DFT results

Ca2NAt in No. 194 | r²SCAN shifted to the HSE06 gap | refractive index at 589 nm (across c): 2.54 | refractive index at 589 nm (along c): 2.61
ordered Mg0.5Zn0.5Te in No. 33 | r²SCAN+rVV10 shifted to the HSE06 gap | refractive index at 589 nm (along a): 2.67 | refractive index at 589 nm (along b): 2.67 | refractive index at 589 nm (along c): 2.69
Ca2BiF in No. 129 | r²SCAN shifted to the HSE06 gap + SOC | refractive index at 589 nm (across c): 3.18 | refractive index at 589 nm (along c): 3.01
Fr2Se2 in No. 71 | r²SCAN+rVV10 shifted to the HSE06 gap | refractive index at 589 nm (along a): 1.88 | refractive index at 589 nm (along b): 2.11 | refractive index at 589 nm (along c): 1.90
C26H16F8P2 in No. 2 | r²SCAN+rVV10 shifted to the HSE06 gap | refractive index at 589 nm (at 40° from a): 1.72 | refractive index at 589 nm (at 43° from c): 1.81 | refractive index at 589 nm (at 48° from b): 1.99
KInUCl6 in No. 163 | r²SCAN+U shifted to the HSE06 gap | refractive index at 589 nm (across c): 1.79 | refractive index at 589 nm (along c): 1.72
BiNpCl6 in No. 148 | r²SCAN+rVV10 shifted to the HSE06 gap | refractive index at 589 nm (across c): 2.06 | refractive index at 589 nm (along c): 2.13
Ca2NiRhO6 in No. 14 | r²SCAN+U shifted to the HSE06 gap | refractive index at 589 nm (along b): 2.60 | refractive index at 589 nm (nearly perpendicular to the bc plane): 2.95 | refractive index at 589 nm (at 4° from c): 2.91